Simulation summary

With r2SCAN meta-GGA, we obtain for NaScS2O8 (space group P-3m1) (remark: without LO-TO splitting) a top zone-centre optical mode of 1303 cm-1.
With DFT (PBEsol), we obtain for Be2Zn3Se3Te2 (space group R3m) (remark: without LO-TO splitting) a top zone-centre optical mode of 522 cm-1.
With r2SCAN meta-GGA, we obtain for In3GaTeS3 (space group Pm) (+1.5% biaxial strain in the (001) plane) (remark: without LO-TO splitting) a top zone-centre optical mode of 337 cm-1.
With DFT (PBEsol), we obtain for MoN2 (space group P-6m2) (-2% biaxial strain in the (0001) plane) (remark: without LO-TO splitting) a top zone-centre optical mode of 1116 cm-1.
Calculations on Cs2POF5 (space group I4mm) with r2SCAN meta-GGA (remark: without LO-TO splitting) yield a top zone-centre optical mode of 1055 cm-1.
With DFT (PBEsol), we obtain for InAlTe3 (space group Cc) (remark: without LO-TO splitting) a top zone-centre optical mode of 341 cm-1.
Calculations on Pb4SnTe5 (space group C2/m) with DFT (PBEsol) (remark: without LO-TO splitting) yield a top zone-centre optical mode of 110 cm-1.
With r2SCAN+D3(BJ), we obtain for ClF (chlorine monofluoride) (space group P21/c) (at 6 GPa) (remark: without LO-TO splitting) a top zone-centre optical mode of 687 cm-1.
Calculations on BaSrAgBi (space group F-43m) (at 6 GPa) with PBEsol+D3 (remark: without LO-TO splitting) yield a top zone-centre optical mode of 124 cm-1.
Calculations on RhAg (space group Pm-3m) with HSE12 (remark: without LO-TO splitting) yield a top zone-centre optical mode of 191 cm-1.
Calculations on ScAuO2 (space group R-3m) with DFT (PBEsol) (remark: without LO-TO splitting) yield a top zone-centre optical mode of 663 cm-1.
With DFT (PBEsol), we obtain for LiZnPO4 (space group I-4) (+1% uniaxial strain along [100], other dimensions held) (remark: without LO-TO splitting) a top zone-centre optical mode of 999 cm-1.
Calculations on La2Rh (space group R-3m) with r2SCAN meta-GGA (remark: without LO-TO splitting) yield a top zone-centre optical mode of 129 cm-1.
With r2SCAN meta-GGA, we obtain for Mg2Cd4TeSSe4 (space group C2/m) (remark: without LO-TO splitting) a top zone-centre optical mode of 230 cm-1.
With DFT (PBEsol), we obtain for FeNi3Al4 (space group P4/mmm) (+1.2% biaxial strain in the (100) plane) (remark: without LO-TO splitting) a top zone-centre optical mode of 358 cm-1.
Calculations on hexagonal ZrO (space group P-62m) (+1.6% uniaxial strain along [1-100], other dimensions held) with r2SCAN meta-GGA (remark: without LO-TO splitting) yield a top zone-centre optical mode of 511 cm-1.
With rVV10, we obtain for Pd3TeSe5 (space group P3m1) (on the lattice of Pt3TeSe5) (remark: without LO-TO splitting) a top zone-centre optical mode of 203 cm-1.
Calculations on Sc2AgAl (space group P4/mmm) (on the lattice of Sc2CuAl) with r2SCAN meta-GGA (remark: without LO-TO splitting) yield a top zone-centre optical mode of 317 cm-1.
Calculations on LuWO4 (space group P2/c) (+2.4% biaxial strain in the (010) plane) with r2SCAN meta-GGA (remark: without LO-TO splitting) yield a top zone-centre optical mode of 813 cm-1.
With PET-OMAD-S (machine-learned potential), we obtain for ScIn2N3 (space group Imm2) (remark: without LO-TO splitting) a top zone-centre optical mode of 577 cm-1.
With HSE06 hybrid DFT, we obtain for TiRuO3 (space group R-3) (remark: without LO-TO splitting) a top zone-centre optical mode of 639 cm-1.
With PET-OMat-S (machine-learned potential), we obtain for Nb3Mo2Co (space group P4/mmm) (remark: without LO-TO splitting) a top zone-centre optical mode of 248 cm-1.
With DFT (PBEsol), we obtain for CsTlInNbTe4 (space group I222) (remark: without LO-TO splitting) a top zone-centre optical mode of 269 cm-1.
Calculations on K2BiO3F (space group I4mm) with SevenNet-0 (machine-learned potential) (remark: without LO-TO splitting) yield a top zone-centre optical mode of 538 cm-1.